formula	space group	method	E_mix (ref. MoO3 and WO3, both P21/m) [meV atom⁻¹]
Mo3WO12	Cm	rev-vdW-DF2	1.708